Within DFT (PBEsol), the (110) surface of galena (PbS) (space group Fm-3m) (8.3 Å film) is found to have a surface energy per unit area of 0.34 J/m².